First-principles data

[r2SCAN] Al2NiSe4 (C2/m) (remark: not the ground state; doubtful): average of the 7 shortest interatomic distances from the Al site = 2.634 Å